Compound & Space group & Case & Functional & Result \\
\hline
monoclinic Ga₂Se₃ & - & [001] axis strained uniaxially by -1% & r2SCAN meta-GGA & hole effective mass (harmonic mean over directions) 0.400 m0; strain energy E_s 0.636 meV atom⁻¹; uniaxial normal stress (compression negative) -0.739 GPa \\
MgAl₂Se₄ & R3̄m, rhombohedral & - & MS1 & hole effective mass (harmonic mean over directions) 0.829 m0 \\